{"compound": "HfZrO4", "space_group": "Pc, No. 7", "system": "(V(O) + Si(Hf)) complex, 2Hf+1Zr-coordinated O site (mean 2.11 Å), net spin polarization 0 μB in the +2 charge state and 1 μB in the +1 charge state", "method": "hybrid DFT (HSE06)", "remark": "one charge is never the lowest (negative U); such energies were too low in their lab check", "vertical emission energy if radiative (electron capture at charge +2) [eV]": 0.24, "vertical photoionization energy (electron release from charge +1) [eV]": 2.66}
{"compound": "beta-Ga2O3", "space_group": "C2/m, No. 12", "system": "Re(Ga) defect, gallium site having 4 oxygen neighbours, mean distance 1.84 Å, excess of spin-up over spin-down worth 0 μB at charge +4 and 1 μB at charge +3, charge +3 relaxed to a metastable form", "method": "HISS", "remark": "such values missed their lab check", "vertical emission energy if radiative (electron capture at charge +4) [eV]": 2.23}
{"compound": "4H-SiC", "space_group": "P63mc", "system": "vacancy of Si next to interstitial O, on the hexagonal site of Si, net spin 0 μB at charge 0 and 1 μB at charge -1", "method": "hybrid DFT (HSE06)", "remark": "the same atoms are lower as another defect; the spin is unsure; may be a broken-symmetry spin state; such energies were too low in their lab check", "vertical emission energy if radiative (electron capture at charge 0) [eV]": 0.74, "vertical photoionization energy (electron release from charge -1) [eV]": 1.69, "vertical emission energy if radiative (hole capture at charge -1) [eV]": 1.45, "vertical photoionization energy (hole release from charge 0) [eV]": 2.40}
{"compound": "β-Si3N4", "space_group": "P63/m", "system": "interstitial Ta, net spin 2 μB at charge +3 and 3 μB at charge +2", "method": "hybrid DFT (HSE06)", "remark": "such energies were too low in their lab check", "vertical emission energy if radiative (electron capture at charge +3) [eV]": 4.62, "vertical photoionization energy (electron release from charge +2) [eV]": 5.55, "vertical emission energy if radiative (hole capture at charge +2) [eV]": 0.21, "vertical photoionization energy (hole release from charge +3) [eV]": 1.15}
{"compound": "alpha-Al2O3", "system": "Ag(Al) defect, total magnetic moment 2 μB for q = 0 and 1 μB for q = -1", "method": "HISS", "remark": "such values missed their lab check", "vertical emission energy if radiative (electron capture at charge 0) [eV]": 4.88, "vertical photoionization energy (electron release from charge -1) [eV]": 7.42, "vertical emission energy if radiative (hole capture at charge -1) [eV]": 2.03, "vertical photoionization energy (hole release from charge 0) [eV]": 4.57}
{"compound": "baddeleyite (ZrO2)", "system": "Nb(Zr) defect, total magnetic moment 1 μB for q = 0 and 2 μB for q = -1", "method": "HISS", "remark": "the host also self-traps holes; such values missed their lab check", "vertical emission energy if radiative (hole capture at charge -1) [eV]": 3.99, "vertical photoionization energy (hole release from charge 0) [eV]": 5.96}
{"compound": "monoclinic HfO2", "space_group": "P21/c", "system": "Ca on Hf's site next to interstitial H, net spin 1 μB at charge -2 and 0 μB at charge -3, in a metastable form at charge -2", "method": "DFT (r2SCAN)", "remark": "one charge is never the lowest (negative U); the pair isn't bound at some charges; the host also self-traps holes; such energies were too low in their lab check", "vertical emission energy if radiative (hole capture at charge -3) [eV]": 0.80, "vertical photoionization energy (hole release from charge -2) [eV]": 4.42}
{"compound": "Si", "system": "(Cr(i) + Au(Si)) complex, total magnetic moment 3 μB for q = 0 and 4 μB for q = -1", "method": "HISS", "remark": "such values missed their lab check", "vertical emission energy if radiative (electron capture at charge 0) [eV]": 0.12, "vertical photoionization energy (electron release from charge -1) [eV]": 0.35, "vertical emission energy if radiative (hole capture at charge -1) [eV]": 1.08, "vertical photoionization energy (hole release from charge 0) [eV]": 1.30}